| Formula | Space group | Case | Method | Remark | Result | experiment |
|---|---|---|---|---|---|---|
| N2SiZn | P-6m2 | under 4 GPa pressure | rev-vdW-DF2 | - | volume 11.4 Å³ per atom | - |
| AlAs | - | - | DFT (PBEsol) | - | lattice constant a 5.681 Å; density 3.691 g/cm³; mean distance to the nearest neighbour 2.460 Å; shortest distance from As to its first shell of neighbours 2.460 Å; longest distance from As to its first shell of neighbours 2.460 Å | a = 5.63 Å (cubic), density = 3.731 g/cm³ (cubic, single crystal) |
| Al3Ga5Se8 | P3m1 | - | PBE+D3(BJ) | - | volume 24.5 Å³ per atom | - |
| NbSSe | P3m1 | - | r2SCAN meta-GGA | doubtful | density of states within about 0.4 eV of the Fermi level 0.677 states/eV per atom | - |
| 4H-Si | P63/mmc | - | B3LYP | - | computed band gap 2.04 eV | Si (diamond, Fd-3m): band gap = 1.11 eV (298 K) |
| TiVO4 | P-421m | +3% biaxial strain in the (100) plane, other dimensions held | DFT (PBEsol) | doubtful | energy relative to the unstrained cell 26.42 meV/atom | - |
| AsSbSr3 | Pm-3m | under 1 GPa pressure | revTPSS | - | hole mass (harmonic mean over directions) 0.106 m_e | - |
| MgSc2GeO6 | P21/c | at 5 GPa | r2SCAN meta-GGA | - | electron effective mass 1.84 electron masses | - |
| CdGa2S4 | Fd-3m | lattice fixed to that of CdAl2S4 | DFT-LDA | - | computed smallest direct gap 1.738 eV | unstrained CdGa2S4 (thiogallate, I-4): smallest direct gap = 3.25 eV (300 K, forbidden transition, optical) |
| AlN | - | +1.5% (0001) biaxial strain, out-of-plane dimension fixed | DFT-LDA | - | energy relative to the unstrained cell 7.266 meV/atom; mean in-plane stress, positive in tension 7.412 GPa | - |
| HfN3TiZr | P3m1 | (0001) biaxial strain, ε = -3% | DFT (PBEsol) | - | strain normal to the (0001) plane 2.591 % | - |
| InBAlN3 | P21 | -2.4% uniaxial strain along [010] | HSE06@PBE | - | computed smallest direct gap 3.761 eV | - |
| Ga4N3P | P3m1 | (10-10) biaxial strain, ε = -3% | GFN1-xTB (tight binding) | - | energy relative to the unstrained cell 14.56 meV/atom; mean in-plane stress, positive in tension -5.127 GPa | - |
| NbO8Ti3 | Pmm2 | - | MACE-MPA-0 (machine-learned potential) | - | shear modulus (Hill average) 25.35 GPa; Young's modulus (Hill average) 70.03 GPa | - |
| cubic perovskite BaMoO3 | Pm-3m | - | WC | - | density of states within about 0.2 eV of the Fermi level 0.369 states/eV per atom | - |
| O4ScTa | P2/c | lattice fixed to that of DyTaO4 | DFT (PBEsol) | - | shear modulus (Hill average) 50.28 GPa; Young's modulus (Hill average) 130.9 GPa; Poisson's ratio (Hill average) 0.302; longitudinal speed of sound in a polycrystal 5.178 km/s; transverse speed of sound in a polycrystal 2.760 km/s | - |
| delafossite CuInO2 | R-3m | +2.25% biaxial strain in the (11-20) plane, other dimensions held | HSEsol | - | computed band gap 1.36 eV | - |
| C8Si7Sn | R3m | (0001) biaxial strain, ε = +1% | GFN1-xTB (tight binding) | - | electron effective mass 0.81 electron masses | - |
| Ga7InSSe7 | P3m1 | - | PET-OMAD-S+D3(BJ) (machine-learned potential) | - | shear modulus (Hill average) 21.42 GPa; Young's modulus (Hill average) 54.20 GPa; elastic constant C11 92.34 GPa; elastic constant C12 29.02 GPa; elastic constant C13 14.38 GPa; elastic constant C33 58.84 GPa | - |
| In4SbAs3 | P3m1 | - | PBEsol0 | - | computed band gap 0.72 eV | - |
| Sr2NbTiO6 | P4/mmm | - | r2SCAN meta-GGA | - | volume 12.6 Å³ per atom | - |
| ScInAlN3 | P3m1 | -4.5% uniaxial strain along [1-100] | DFT-LDA | - | lattice constant a 3.007 Å; lattice constant c 7.617 Å; density 6.187 g/cm³; mean distance to the nearest neighbour 2.083 Å; shortest distance from N to its first shell of neighbours 2.001 Å; longest distance from N to its first shell of neighbours 2.297 Å | - |
| CrMoO4 | Cmmm | - | SevenNet-l3i5 (machine-learned potential) | doubtful: it relaxed to a cell whose proportions differ from the given one's by over 8% | volume 11.1 Å³ per atom | - |
| KLaHf2O6 | Fm-3m | - | SevenNet-l3i5 (machine-learned potential) | - | volume 14.1 Å³ per atom | - |
| SeSn | P6_3/mmc | - | r2SCAN meta-GGA | without LO-TO splitting | highest zone-center phonon 151 cm⁻¹ | - |
| AsGaIn3P3 | R3m | (0001) biaxial strain, ε = +1% | DFT (PBEsol) | - | strain normal to the (0001) plane -0.569 % | - |
| Cl4Cs6O | R-3c | +2% axial strain in the [0001] direction | DFT (PBEsol) | - | electron effective mass 0.39 electron masses | - |
| BiFeSe3 | R3m | - | LAK | - | density of states within about 0.2 eV of the Fermi level 0.320 states/eV per atom; spin polarisation near the Fermi level 11.10 %; largest spin moment on one atom 2.977 μB | - |
| MgSe2Zn | R3m | - | TASK | - | hole mass (harmonic mean over directions) 0.458 m_e | - |
| In4S3Se | P3m1 | - | r2SCAN+D3(BJ) | doubtful: it includes the strain energy of another functional's geometry | formation energy -0.74 eV per atom | - |
| SiTa | P6_3/mmc | - | DFT (PBEsol) | - | density of states within about 0.2 eV of the Fermi level 0.809 states/eV per atom | - |
| Cu2Zn | I4/mmm | lattice fixed to that of MgCu2 | PW91 | doubtful | mean Fermi velocity 11.28 10⁵ m/s | - |